Computed values

r2SCAN with semicore states run on amorphous InGaZnO4, O atom (bonded to 3 In and 1 Ga at 1.89 to 2.50 Å), defect-free, quenched sample 7 (remark: such values missed their lab check; a learned potential made the glass) finished: ¹⁷O quadrupole coupling constant (C_Q) = -4.02 MHz
r2SCAN ΔSCF on r2SCAN+rVV10 geometries run on dehydrated a-SiO2 (strained, exposed Si sites, 1.4 free OH nm⁻²), C atom (in C9H24N3Zr; bonded to 3 H and N; C-N 1.44 Å; one of 2 alike) of reacted Zr(NEtMe)4 (split into C9H24N3Zr (on O and Si) and C3H8N (on Si)), adsorbate coverage of 0.69 per nm² (remark: its lab check passed, but had no case like this; one small patch, and a learned potential made the glass; the surface is metastable, as it has a lower form; other products may be lower) finished: carbon 1s ionisation energy referred to the adsorbate-free surface's vacuum level after calibration against a single measured line = 290.88 eV